Simulation summary

fluorinated α-Al2O3(0001) slab with a terminal F density of 5.1 nm⁻² and a bridging F density of 5.1 nm⁻², etch step *AlF + *O + HF(g) → *AlF-F + *O-H (HF splitting its H-F bond), at a site with one Al that starts bonded to O at 1.78, O at 1.80, O at 1.88, O at 1.92, O at 1.97 and F at 1.89 Å, 1.37 nm² cell / r2SCAN+rVV10 / slab HOMO energy vs. vacuum before the reaction step: -10.28 eV / E_LUMO (slab, before reaction, vs. vacuum): -3.75 eV
amorphous gallium zinc oxide with an atomic Ga:Zn ratio of 5:1, Ga atom (bonded to 4 O at 1.83 to 1.87 Å) (the highest in coupling of 3 such), defect-free, quenched sample 7 / HSE06 on r2SCAN geometries (remark: such values missed their lab check; a learned potential made the glass) / NQCC C_Q for Ga-71: 7.0 MHz
Ag(111) (clean surface), ordered monolayer of the sulfonic acid C4H10O3S (R-SO3H → RSO3* + ½ H2, R = butyl) / BEEF-vdW on rev-vdW-DF2 geometries (remark: this kind of calculation missed its lab check) / grafting density σ with minimum energy per molecule (σ = 3.47, 3.97 or 4.63): 3.97 molecules/nm²
c-elemental silicon, vanadium interstitial, charge +2, 3 unpaired electrons / HSE06 (partly with r2SCAN force constants) + T-matrix (remark: not checked against measurements; leaves out scattering by the defect's spin or reorientation) / ν_res, lowest resonant scattering frequency of phonons, sharp or broad, from phase shifts: 6.6 THz
amorphous indium gallium zinc oxide with an atomic ratio of In:Ga:Zn = 3:1:1, Ga atom (bonded to 5 O at 1.88 to 2.06 Å), defect-free, quenched sample 5 / r2SCAN meta-GGA (remark: such values missed their lab check; a learned potential made the glass) / NQCC C_Q for Ga-71: -12.5 MHz / quadrupole asymmetry parameter η: 0.53
amorphous In-Ga-Zn oxide (In:Ga:Zn = 1:4:1), Ga atom (bonded to 4 O at 1.85 to 1.93 Å), defect-free, quenched sample 8 / r2SCAN meta-GGA (remark: such values missed their lab check; a learned potential made the glass) / NQCC C_Q for Ga-71: 13.9 MHz / quadrupole asymmetry parameter η: 0.71
SiHBr2* on W(110) / rev-vdW-DF2 (remark: some starts fell apart, so it may be short-lived) / sum of net atomic Bader charges over the adsorbate: -0.57 e / ΔΦ_ads at an area of 1.14 nm² per adsorbate: 0.06 eV / wavenumber of the stiffest harmonic adsorbate mode: 1490 cm⁻¹
an N dangling bond (backed by two Si and one Ga) with added H near the interface of Si3N4 on the polar faces of GaN, 1.3 Å into the amorphous Si3N4 from interface 1, the Ga face, (0001), of GaN against Si3N4 / HSE06 hybrid DFT (remark: one site in one model; shallow levels aren't counted; a lower structure may be missing; a form with H as a separate proton is probably lower) / sole stable charge state within the GaN band gap: 0.00 e
α-cristobalite SiO2(101) slab with 4.9 single Si–OH groups per square nanometer of surface, reaction O-Si(SiCl3)Cl2* + H2O + NH3 → O-Si(SiCl3)Cl(OH)* + NH3·HCl (co-reactant's ligand exchange; following O-H* + Si2Cl6 → O-Si(SiCl3)Cl2* + HCl; the grafted Si is bonded to one O of the surface; SiCl3 = trichlorosilyl), 1.63 nm² cell / HSE06-D3(BJ)//r2SCAN+rVV10 (remark: r2SCAN+rVV10 missed its lab check on barriers) / E_act (adsorbed reactants → TS): 0.23 eV / TS energy relative to isolated reactants: -1.04 eV / back-reaction barrier from the surface-bound products: 1.17 eV
AlN(10-10) with one OH on each surface Al atom and one H on each surface N atom, F atom (bonded to W; one of 5 alike) of intact adsorbed WF6, coverage 1.08 per nm² / PBEsol ΔSCF on r2SCAN+rVV10 geometries (remark: not checked against measurements; the surface is metastable, as it has a lower form; partly dissociated, with a bond stretched by over 18%; at best metastable, as a reacted form is lower; a bond of the surface opens) / ΔBE(F 1s) vs. F bonded to W in WF6(g): -3.05 eV
amorphous In-Zn oxide (In:Zn = 1:2), In atom (bonded to 6 O; 3.48 Å from the defect) at an O vacancy holding one H (charge +1; as H on metal; the missing O was bonded to 4 Zn; nearest metals Zn at 1.9 Å, Zn at 1.9 Å, Zn at 2.4 Å, Zn at 3.1 Å and Zn at 3.2 Å) / r2SCAN meta-GGA (remark: not checked against measurements; a learned potential made the glass; without the cell's charged background, about 0.2 eV higher per unit of positive charge; with the core hole its sign may differ) / initial-state In 1s core-level binding energy shift relative to the In average in the defect-free film: -0.02 eV / defect-induced initial-state shift in the In 1s binding energy of the same atom: -0.06 eV
indium gallium zinc oxide in P2/m, no. 10, nitrogen incorporated on the oxygen sublattice paired with lithium incorporated on the zinc sublattice, with its cations ordered, on the O site with 2 Ga + 2 Zn neighbours at a mean 2.03 Å, net spin 1 μB at charge +1 and 0 μB at charge 0 / HSE06 + one-dimensional multiphonon theory (remark: one charge is never the lowest (negative U); other routes probably dominate; such values missed their lab check badly, and real capture can be far faster) / electron capture cross-section σn at room temperature via direct multiphonon emission, defect charge q = +1 before capture: 1.6e-15 cm² / electron capture cross-section σn at 150 K via direct multiphonon emission, defect charge q = +1 before capture: 3.7e-15 cm² / electron capture cross-section σn at 450 K via direct multiphonon emission, defect charge q = +1 before capture: 8.9e-16 cm² / electron trapping coefficient at room temperature via direct multiphonon emission, trap charge state +1 prior to capture: 3.6e-08 cm³/s / apparent activation energy for thermally activated electron capture, from σn(T) near 300 K, capture at charge +1: -0.03 eV
HfO2 glass, reaction Hf-O + H2S → Hf-SH + H-O of one molecule with one Hf-O bond, at one 2.01 Å bond picked as typical, with the attacked Hf bonded to 5 O, and the leaving O to 3 Hf at angles of 104° and 137° to the bond / r2SCAN on r2SCAN+rVV10 geometries (remark: not checked against measurements; a learned potential made the glass; other bonds change too; the search is unsure in glasses with a metal) / insertion energy of the intact molecule from the gas phase to a site beside the bond in the empty glass: 5.13 eV
Si-for-C substitution in the near-interface region of the SiO2/4H-SiC(1-100) stack, 5.6 Å into the 4H-SiC from interface 2, at a site bonded to 4 Si, Fermi level at the VBM of 4H-SiC, against Si and graphite / HISS (remark: one site in one model; not checked against measurements) / E_f (q = +2): 4.01 eV / E_f (q = +1): 3.87 eV / E_f (q = 0): 4.37 eV
splitting of an adsorbed H2 molecule into 2 H adatoms on Cl-precovered Ir(111), Cl coverage 7.8 nm⁻², 1.03 nm² cell / r2SCAN+rVV10//rev-vdW-DF2 (remark: not checked against measurements; the search may have missed a lower arrangement of the layer) / reaction energy with each species adsorbed separately: -0.05 eV
p(2×2)-O on Ru(0001) at a quarter monolayer in hcp hollows, band of the symmetric Ti-O stretch of O bonded to three Ru and Ti (mixed with the Ru-O stretch of O bonded to three Ru and Ti; one mode per cell) at the reacting site after the step TiCl4 → TiCl3* + Cl*, 1.0 nm² cell / DFT (PBEsol) (remark: the product may have lower forms) / average length of the stretching bonds: 1.854 Å
hydroxyl-covered MgO(111) bearing 13.1 bridge-bonded OH per nm², O atom (in C5H5MgO3; bonded to C and O; one of 2 alike) of the adsorbed product of the step O-Mg(C5H5)* + O3 → O-Mg(C5H5O3)* (earlier: MgCp2 binds at O-H and loses Cp as CpH), coverage 1.09 per nm² / PBEsol ΔSCF on r2SCAN+rVV10 geometries (remark: its lab check passed, but had no case like this; the product may have lower forms; less sure, as electrons probably drifted into a level that the hole pulls down) / BE(O 1s) relative to E_vac of the surface prior to adsorption (single-line experimental calibration): 536.22 eV / O 1s chemical shift referenced to the substrate's own O 1s line: 3.86 eV
amorphous indium gallium oxide with an atomic In:Ga ratio of 1:1, O atom (neighbours Ga at 1.83 Å (which has 4 O), Ga at 1.92 Å (4 O), Ga at 1.96 Å (3 O); 3.3 Å from the defect) at an O vacancy (charge 0; the missing O was bonded to 3 In and 1 Ga; nearest metals Ga at 1.6 Å, In at 2.1 Å, In at 2.6 Å, In at 2.6 Å and Ga at 3.6 Å), 1 eV broadening, energy scale calibrated to ZnO's measured peak / r2SCAN with half a core hole (remark: such values missed their lab check; a learned potential made the glass) / photon energy at which the O K-edge absorption cross section first reaches 0.25 Mb: 532.74 eV / O K-edge XAS centroid (528–548 eV): 538.94 eV / photon energy at the only peak of the oxygen K-edge X-ray absorption spectrum: 537.8 eV
the reaction CH3OH* → CH3O* + H* on Rh(211) precovered with 1.7 (Cp) per nm², 1.78 nm² cell / r2SCAN+rVV10//rev-vdW-DF2 (remark: the same calculation in rev-vdW-DF2 missed its lab check on clean surfaces' barriers; the search may have missed a lower arrangement of the layer; any barrier to entering the layer is left out; the slab's lower magnetic state isn't used) / transition-state energy referenced to the vapour-phase reactant: -0.29 eV
Mg5 cluster adsorbed on clean TiN(100), lowest form found, unreacted with the surface / r2SCAN+rVV10 (remark: this method missed its lab check; a larger cell may hold a lower, longer shape; the flat form may be barely stable, or a saddle) / average adatom–adatom binding energy per atom of the cluster, isolated-adatom reference (positive = attractive): 0.63 eV / energy cost of splitting off one atom as an isolated adatom: 0.64 eV / E/atom above the bulk metal: 0.36 eV / mean adsorption energy per atom relative to free atoms (positive = exothermic): 1.46 eV / E_frag (3 + 2 atoms, fragments adsorbed): 1.17 eV
interstitial Ag atom in the vicinity of the a-HfO2/a-InGaZn4O7 interface, 3.7 Å into the amorphous InGaZn4O7 from interface 2, bonded to 4 O at charge +5, bonded to 3 O + 3 Zn at charge +1, Fermi level at the VBM of amorphous InGaZn4O7, against fcc Ag / HISS (remark: one site in one model; includes a wider rearrangement of the stack; the defect moves or rebonds away from this site; not converged with the cell's size; its depth differs with its charge; a hybrid's energy for a metal is a doubtful reference; not checked against measurements) / E_f (q = +5): -7.12 eV
non-polar orthorhombic (Pbcn) HfO2 with N on 1.56% of the anion sites and H on 1.56% of the anion sites, stress-free, Hf32O62NH cell / r2SCAN meta-GGA (remark: not checked against measurements) / short lattice constant of the pseudocubic cell: 4.910 Å / bpc (apc ≤ bpc ≤ cpc): 5.224 Å / largest pseudocubic lattice parameter: 5.737 Å
diamond (carbon), chromium on a lattice site, charge -1, spin 1/2, about D2d symmetry, nucleus: Cr with 12 C at 1.78 to 2.57 Å, part of the defect and with the most spin / PBEsol on HSE06 geometries / integrated spin magnetization in the atom's Voronoi volume: 0.911 electrons
amorphous In-Ga-Zn oxide (In:Ga:Zn = 2:3:1), O atom (bonded to 1 In and 2 Ga; 3.39 Å from the defect) at interstitial H (charge +1; as a hydroxyl; nearest metals Ga at 2.4 Å, Ga at 2.6 Å, In at 2.7 Å, Ga at 2.8 Å and Ga at 3.0 Å) / LAK on r2SCAN geometries (remark: such values missed their lab check; a learned potential made the glass) / nuclear quadrupole coupling constant C_Q of ¹⁷O: 4.90 MHz